Calculated properties

At the MACE-MPA-0 (machine-learned potential) level, Mn3Cr5Co [Imm2] shows a formation energy of 0.05 eV per atom.